DFT results

crystal, space group, case, functional, remark, result
"slab model of the tetragonal ZrO2 (110) surface (P42/nmc, free-standing, 6 cation layers)", -, "top and bottom surfaces each with 1 × (3 O removed, 2 N put in their place) per 26 Å² in-plane cell, indices in the 3.6 × 3.6 × 5.2 Å basis", one-shot HSE06 on r2SCAN+rVV10 orbitals and geometries, this method missed its lab check; it may have no barrier to the lower form; only metastable; the k-mesh can miss a band edge, bulk-referenced IP of the surface with the higher vacuum energy 9.00 eV; ionization energy (IE) from the bulk VBM to the lower of the two faces' vacuum levels 7.29 eV
(2×1) Si(001) with H termination everywhere else, -, "band of the bend of SiH bonded to Ge and two Si (2 modes per cell) at the reacting site after the step GeH4(g) → GeH3* + H* (at the two atoms of one dimer (bare Si and bare Ge)), lateral cell size 2.4 nm²", DFT-PBEsol, not checked against measurements; the product may have lower forms, infrared intensity per cell for polarization perpendicular to the surface 0.4 km/mol
clean W(110), -, "inhibitor layer of tris(dimethylamino)(methyl)silane (bound by SiMe(NMe2)3 → SiC5H15N2* + C2H6N*), lateral cell area: 1.48 nm²", optB88-vdW//r2SCAN+rVV10, r2SCAN+rVV10 missed its lab check on layers' densities and losses, "ΔE_rxn per added molecule, 0 → 0.7 nm⁻² -3.45 eV; ΔE_rxn per added molecule, 0.7 → 1.3 nm⁻² -2.29 eV; ΔE_rxn per added molecule, 1.3 → 2 nm⁻² 4.09 eV"
"polar orthorhombic (Pca21) HfO2 with Zr on 50% of the cation sites, with the dopants filling adjacent cation planes in turn, normal to the polar phase's c axis", -, "stress-free, Hf16Zr16O64 cell", hybrid DFT (HSE06), -, theoretical band gap (counting any defect levels) 5.66 eV
zinc-blende AlN co-doped with 2.08% Zn on the cation sublattice and 2.08% O on the anion sublattice, -, "zero pressure, one Al47ZnN47O SQS", DFT (r2SCAN), not checked against measurements, energy above the wurtzite phase 46.8 meV per formula unit
monoclinic HZO, Pc, "C–vacancy defect pair (C_O–Va_O), polar orthorhombic phase, Hf and Zr in alternate (001) planes, charge +3, spin 1/2, on the O site with 1 Hf and 2 Zr at a mean 2.11 Å and the O site with 2 Hf and 1 Zr at a mean 2.11 Å, about C1 symmetry, nucleus: O with 1 C at 1.40 Å, 1 Hf at 2.17 Å and 2 Zr at 2.21 to 2.28 Å, 1.4 Å from the atom with the most spin", PBEsol on HSE06 geometries, -, isotropic hyperfine interaction with the oxygen-17 nucleus -3.03 MHz; ¹⁷O axial hyperfine parameter b with A∥ = a + 2b -15.9 MHz; C_Q(¹⁷O) -5.81 MHz; net spin within the atom's Voronoi cell 0.100 electrons
model 2 of the SiO2/Si(001) interface, -, O atom (bonded to 2 Si at 1.66 to 1.69 Å with an angle of 137°; 1.7 Å from the defect's centre; 1.3 Å into the Si from the interface) at a Si dangling bond (backed by two O and one Si) (charge +1; at the interface) in a stack, PBEsol ΔSCF on HSE06 geometries, atoms' shifts narrowly missed their lab check; one small model of the interface; the defect has rebonded away from its first site; includes this model's interface dipole, "O 1s BE shift (reference: mean peak position inside the amorphous SiO2, defect absent) -0.97 eV; initial-state part of ΔE_B(O 1s) w.r.t. the mean E_B of interior sites in amorphous SiO2 with the defect absent 0.62 eV; final-state term in ΔE_B(O 1s), taking the interior mean of the defect-free amorphous SiO2 as zero -1.59 eV"
SiH2Br2 on Si-terminated tetragonal MoSi2(112), -, -, rev-vdW-DF2, -, max. Br-Si bond length (adsorbate) 2.24 Å; max. Si-H bond length (adsorbate) 1.49 Å
gaseous Mo(NtBu)2, -, name: bis(tert-butylimido)molybdenum, ωB97X-D3(BJ), a ground state's spin is unsure, Mo–N interatomic distance (central atom to ligand) 1.733 Å; N–Mo–N interatomic angle 117 deg
pre-reaction complex for the gas-phase abstraction reaction GaF3 + CH3 → GaF2 + CH3F, -, spin doublet, ωB97M-V//ωB97X-D3(BJ), not checked against measurements, enthalpy relative to the separated reactants at 298 K -48.2 kJ mol⁻¹
polar o-ZrO2 co-doped with cation-site La (12.5%) and anion-site F (6.25%), -, "σ = 0, Zr28La4O60F4 SQS (one configuration), monodomain, direction 1 = longest axis, direction 3 = +P defined from the fluorite structure", r2SCAN+rVV10, not checked against measurements, stiffness tensor element c44 78 GPa; stiffness tensor element c55 73 GPa; stiffness tensor element c66 96 GPa
cubic rhodium, Fm-3m, substitutional Al (Al_Rh), RPBE + defect scattering theory, -, Δρ_0/c in the dilute limit 3.18 μΩ cm per at.%
coincidence interface of Al3Sc(111) with two sheets of graphene, -, graphene strained by 1.8% and 1.8% to fit a 3:16 surface-cell match at 30° rotation, r2SCAN+rVV10, an idealized interface, minimum interfacial Al-C distance 3.61 Å; minimum interfacial Sc-C distance 3.73 Å
"one Ca atom on free-standing monolayer 1H-WSe2 with two Se vacancies, one in each face and as close as they can be", -, -, rev-vdW-DF2 on r2SCAN+rVV10 geometries, not checked against measurements, "permeation barrier across the sheet, referenced to the landing site 4.44 eV"
InGaZnO4 in the amorphous phase, -, "Ga atom (neighbours O at 1.79, 1.80 and 1.90 Å; H at 1.62 Å; nearest metal Zn at 3.00 Å; 1.62 Å from the defect) at an O vacancy holding two H (charge 0; as two H on metals; the missing O was bonded to 2 Ga and 1 Zn; nearest metals Ga at 1.7 Å, Ga at 1.9 Å, Zn at 2.0 Å, Zn at 3.8 Å and In at 3.9 Å)", DFT (r2SCAN), "such values missed their lab check; a learned potential made the glass; the sign means little, as η is near 1", C_Q (e²qQ/h) of ⁷¹Ga 17.1 MHz; electric field gradient asymmetry parameter 0.97
gas-phase EI fragmentation pathway NbO(OH)3 + e⁻ → [NbO(OH)2]⁺ + OH + 2e⁻, -, -, r2SCAN-D4//ωB97X-D3(BJ), not checked against measurements, 0 K thermochemical limit for the reaction 12.64 eV
SiI3OCH(CH3)2(ads) → SiI2OCH(CH3)2(ads) + I(ads) on Si-terminated C54-phase TiSi2(111), -, -, RPBE//rev-vdW-DF2, not checked against measurements, reaction energy for separately adsorbed reactants and products -0.88 eV
α-cristobalite SiO2(101) with 4.9 F atoms per nm², -, "ligand transfer F* + HCl → Cl* + HF, which hands Cl to a top Si atom (originally bonded to 3 O and 1 F), lateral cell area of 1.63 nm²", HSE06-D3(BJ)//r2SCAN+rVV10, not checked against measurements, "adsorption energy E_ads prior to reaction, with negative values for exothermic adsorption -0.21 eV; net reaction energy including product desorption, relative to the separated reactants 0.42 eV; E(adsorbed products) − E(separated reactants) 0.24 eV; E_des(product) 0.17 eV"
Cl-terminated Ge(001)-(2×1), -, "reaction SiH4(g) + Cl* → H* + SiH3Cl(g) (exchange with a surface group; the two bonds swap partners) at a surface Sn atom next to Ge, 2.56 nm² slab cell", RPBE//r2SCAN+rVV10, not checked against measurements, "E_ads of the unreacted molecule (negative = bound) 0.34 eV; overall reaction energy, from separated reactants to separated products -0.15 eV; reaction energy excluding product desorption (separated reactants to adsorbed products) 0.69 eV; energy required to desorb the gaseous product -0.84 eV"
gaseous InF2, -, -, ωB97M-V//ωB97X-D3(BJ), -, ground-state spin multiplicity 2
a-Al2O3 (7.2 OH/nm²), -, "inhibitor layer of ethanethiol (bound by EtSH + OH* → C2H5S* + H2O), lateral cell area: 1.11 nm²", r2SCAN+rVV10, this method missed its lab check on layers' densities and losses; one patch of a glass that a learned potential made; the full layer is unfavourable at 200 °C and 100 Pa; the slab has a lower form, "ΔE_rxn per added molecule, 3.6 → 4.5 nm⁻² 0.34 eV; ΔE_rxn per added molecule, 4.5 → 5.4 nm⁻² 0.79 eV"
second intermediate in the aqueous cleavage of the Ti-O bond of Ti(OH)3-OTi(OH)3 (a cluster model of TiO2) by two HF, -, "3 further explicit waters, etchant at 1 mol/L, its parts already together, a path on which the metal first binds the new group; at this point: with the bond whole and a new group other than water on the metal", ωB97M-V/SMD//B3LYP-D4, -, bond order (Wiberg) of the Ti–O linkage to the departing fragment 1.04; IAO charge on the central Ti atom 1.56 e; partial charge on the leaving oxygen from intrinsic atomic orbital analysis -0.75 e; Wiberg index of the Ti–F bond just formed 0.74
"Mo(110), with half a layer of O in threefold hollows (2×1)", -, "C atom (bonded to 3 H and C; one of 2 alike) of intact adsorbed iPrOH, coverage 0.89 per nm²", PBEsol ΔSCF on r2SCAN+rVV10 geometries, the hole is probably overscreened in this small cell, "C 1s BE (vs. E_F, one-point calibration to experiment) 285.32 eV"
cubic copper, Fm-3m, "step running along the [011] direction on the (100) facet, mean for Cu atoms coordinated by 8 atoms within 3.03 Å, non-reconstructed (7 -1 1) vicinal with single-height steps separating terraces of width 8.8 Å", DFT-PBEsol, -, outward displacement from the bulk position normal to the vicinal surface -0.04 Å; average relative bond-length change Δd/d_bulk -1.0 %; centre of gravity of the occupied d states referenced to the Fermi energy -2.46 eV